We ran DFT-r2SCAN on an O atom (bonded to 1 Ga and 3 Zn; 2.86 Å from the defect) at an O vacancy holding one H (charge -1; as H on metal; the missing O was bonded to 1 Ga and 2 Zn; nearest metals Ga at 1.8 Å, Zn at 1.9 Å, Zn at 2.5 Å, Ga at 2.9 Å and Zn at 3.4 Å) in amorphous phase of In-Ga-Zn-O with 1:3:6 cation stoichiometry (remark: not checked against measurements; a learned potential made the glass; it may ionize in a larger cell; metals trap two of the electrons, and in HSE06 such forms are almost never as stable as charge +1; without the cell's charged background, about 0.2 eV higher per unit of positive charge; with the core hole its sign may differ) and found that its initial-state oxygen 1s core-electron binding energy minus its mean value in the film without defects is 0.27 eV and its defect-induced initial-state shift in the O 1s binding energy of the same atom is 0.24 eV. When Mo on Rh's site in RhAl (Pm-3m) is calculated with RPBE on r2SCAN geometries (remark: not checked against measurements), the heat of solution of molybdenum (references: bulk Mo and bulk Rh) is 2.05 eV. We ran DD-PBE0 on HSE06 geometries on Na at the Mg position complexed with H in an interstitial position in rocksalt MgO (charge -1, spin 1/2, about C3v symmetry, nucleus: Mg with 6 O at 2.05 to 2.14 Å, 3.45 Å from the atom with the most spin, mean of 6 alike) (remark: this charge is never the stable one) and found that its ²⁵Mg quadrupolar coupling constant C_Q is -2.67 MHz and its integrated spin magnetization in the atom's Voronoi volume is 0.001 electrons. When the etch step (*Ge)(*Si)(*SiH)Ge(OH) + H2O(g) + H2O(g) → (*Ge)(*Si)Ge(OH)2 + *SiH2 + H2O(g) (H2O breaking the Ge-Si dimer bond, with a second H2O as the proton's relay) on Si0.5Ge0.5(100)(2×1) with two H per dimer (one on each atom) (at the Ge initially bonded to O (1.81 Å), Si (2.40 Å), Si (2.48 Å) and Ge (2.45 Å), breaking its 2.48 Å bond, 1.22 nm² cell) is calculated with HSE06-D3(BJ)//r2SCAN+rVV10 (remark: not checked against measurements; one random arrangement of the alloy), the total adsorption energy of the two co-adsorbed reactants (negative for exothermic adsorption) is -0.91 eV, the net energy change from isolated reactants to isolated products is -0.26 eV, the energy of reaction from infinitely separated reactants to surface-bound products prior to desorption is -0.64 eV and the desorption energy E_des of the volatile product is 0.38 eV. We ran HISS on a regular Si-Si bond with added H and OH near the interface of SiO2 on Si(001) (a-SiO2 side of interface 2, d = 0.2 Å) (remark: one site in one model; shallow levels aren't counted; a lower structure may be missing; its depth differs with its charge) and found that its stable charge q for E_V ≤ E_F ≤ E_C of Si is 0.00 e. When an O vacancy near the interface of amorphous ZrO2 on amorphous SiO2 (5.6 Å into the amorphous SiO2 from interface 2, at a site bonded to 2 Si) is calculated with DFT-HSE06 (remark: one site in one model; a metastable level; includes a wider rearrangement of the stack; this method missed its lab check), the (+1/0) charge transition level above the a-ZrO2 VBM is 2.14 eV, the thermodynamic transition level (+1/0), energy below the conduction band minimum of amorphous ZrO2 is 2.92 eV, the (+1/0) charge transition level above the a-SiO2 VBM is 2.65 eV and the thermodynamic transition level (+1/0), energy below the conduction band minimum of amorphous SiO2 is 4.82 eV. We ran DFT-HSE06 on F on O's site next to La on Al's site in α-Al2O3 (R-3c) (charge 0, spin 1/2, about C1 symmetry, nucleus: Al with 5 O at 1.78 to 2.07 Å, 2.79 Å from the atom with the most spin) (remark: this charge is never the stable one) and found that its integrated spin magnetization in the atom's Voronoi volume is 0.047 electrons, its integrated s spin density inside the atomic PAW sphere is 0.007 electrons, its p-orbital spin population in the atom's PAW sphere is 0.008 electrons and its d-orbital spin population in the atom's PAW sphere is 0.004 electrons. We ran DFT-r2SCAN on an O atom (bonded to 4 In; 3.46 Å from the defect) (the lower in shift of 2 such) at an O vacancy (charge 0; the missing O was bonded to 2 In and 1 Zn; nearest metals In at 1.5 Å, In at 1.9 Å, Zn at 2.1 Å, Zn at 3.6 Å and In at 3.6 Å) in amorphous In-Zn-O with In:Zn = 2:1 (remark: not checked against measurements; a learned potential made the glass; includes a lasting rearrangement of the glass; with the core hole its sign may differ) and found that its initial-state oxygen 1s core-electron binding energy minus its mean value in the film without defects is 0.25 eV and its defect-induced initial-state shift in the O 1s binding energy of the same atom is -0.09 eV. When the reactant complex of the gas-phase protolysis ScCp2Cl + CH3OH → Sc(CH3O)Cp2 + HCl (singlet state) is calculated with ωB97X-D3(BJ), the separation of the hydrogen and chlorine atoms between which the reaction forms a bond is 2.32 Å and the H-Cl Mayer bond order (bond formed by the reaction) is 0.07. When an S atom (bonded to C, and to Hf of the surface) of intact adsorbed COS on (-111)-oriented monoclinic HfO2 after surface hydroxylation (2.3 × 10¹⁴ terminal and 2.3 × 10¹⁴ bridging OH groups/cm²) (θ = 0.76 nm⁻²) is calculated with HSE06 ΔSCF on r2SCAN+rVV10 geometries (remark: not checked against measurements; at best metastable, as a reacted form is lower), the S 2p3/2 binding energy shift relative to S bonded to C in gas-phase COS is -3.42 eV. When BF3 on a suspended single layer of WS2 (non-dissociative adsorption, θ = 0.72 nm⁻²) is calculated with r2SCAN+rVV10, the E_def(surface) is 0.00 eV, the E(adsorbate in adsorbed geometry) − E(relaxed free adsorbate) is 0.01 eV, the ΔE_int of the deformed adsorbate and slab is -0.27 eV, the dispersion component of the adsorption energy from the nonlocal correlation functional is -0.15 eV, the zero-point energy change upon adsorption (ΔZPE) is 0.01 eV and the highest harmonic wavenumber of the adsorbate is 1438 1/cm. We ran LAK on r2SCAN geometries on an O atom (neighbours Ga at 1.84 Å (which has 4 O), In at 2.05 Å (3 O), In at 2.19 Å (5 O); 1.9 Å from the defect) at an O vacancy with one H 3.4 Å away (charge 0; as H on metal; the missing O was bonded to 3 In and 1 Ga; the metals nearest to the vacant site are In at 1.6 Å, Ga at 2.2 Å, In at 2.3 Å, In at 3.3 Å and Ga at 3.6 Å) in amorphous In-Ga-O with In:Ga = 1:1 (remark: not checked against measurements; a learned potential made the glass; this form is never the stable one in HSE06) and found that its isotropic hyperfine interaction constant of the ¹⁷O nucleus is -39.4 MHz, its principal ¹⁷O HFCC (smallest in magnitude) is -25.7 MHz, its ¹⁷O hyperfine principal value (intermediate in magnitude) is -25.8 MHz and its largest-magnitude principal value of the ¹⁷O hyperfine tensor is -66.7 MHz. When the recoil ejection of HF from the surface of free-OH-terminated a-SiO2, reconstructed, then dosed with HF at 5.5 nm⁻² (centre-of-mass kick of 1.144 eV on HF away from the surface along its normal, not covalently bonded, F lying 2.78 Å below the highest atom, 1.45 nm² cell, 0 K, single run) is calculated with r2SCAN molecular dynamics (remark: may be off, as the trajectory didn't conserve energy well; a learned potential made the glass), the strongest force attracting the HF species back towards the surface is 0.34 eV/Å, the outward z-displacement of HF at the point of maximum force is 0.440 Å, the angle of departure from the surface normal as the recoiling HF comes clear is 46 °, the tangential translational energy of the HF fragment as it breaks free of the surface is 0.17 eV, the rovibrational kinetic energy of HF as it clears the surface is 0.00 eV and the E_k(slab) when the HF gets clear of the surface is 0.20 eV. When NbN (Fm-3m, #225) ((110)[1-10] shear at a constant hydrostatic pressure of 8 GPa, other stress components relaxed, stress and strain relative to the hydrostatic state) is calculated with RPBE (remark: in r2SCAN the structure is unstable, or nearly so, even before it's strained), the true stress in shear at 1.4% strain is 3.93 GPa, the true stress in shear at 3.5% strain is 9.20 GPa, the true stress in shear at 7% strain is 16.9 GPa, the true stress in shear at 10.5% strain is 22.6 GPa, the true stress in shear at 14% strain is 25.5 GPa and the true stress in shear at 17.5% strain is 26.5 GPa. We ran one-shot HSE06 on r2SCAN+rVV10 orbitals and geometries on an unsupported 4-cation-layer slab model of the rutile (P42/mnm) GeO2 (110) surface (2×1 slab, coverage of 2 NH3 per 36 Å² on each face) (remark: not checked against measurements; sensitive to the arrangement of H; the k-mesh can miss a band edge) and found that its electron affinity measured from the bulk E_C to the mean of the two surface vacuum levels is 3.09 eV. When P interstitial migration in Pt (Fm-3m, #225) (at 1 bar P2, assuming a dilute solution and no compound formation) is calculated with r2SCAN+rVV10 + harmonic transition-state theory on rescaled r2SCAN geometries and vibrations (remark: not checked against measurements; run without spin, though r2SCAN would give the crystal moments; the small cell strains the saddle, raising its energy), the log₁₀ of the permeability Φ (atoms m⁻¹ s⁻¹) at 800 °C is 14.5.